[B3LYP-D4/C-PCM with 12 explicit outer waters] aqueous-phase [Pd(C3H3O4)(H2O)3]+, square planar, singlet, ligand bound by 1 carboxyl O, protonated at carboxyl O; ligand, in any protonation state: malonate: mean Pd–O_carboxyl distance = 2.001 Å, average Pd–OH₂ bond length = 2.049 Å, no. of H-bonds donated to outer H₂O = 6, no. of H-bonds accepted from outer H₂O = 5